When ordered LaZnSi0.5Ge0.5 (C2/m) is calculated with r²SCAN+SOC (remark: doubtful: it includes the strain energy of another functional's geometry), the energy of mixing from LaZnSi and LaZnGe in the P63/mmc structure is -0.822 meV/atom.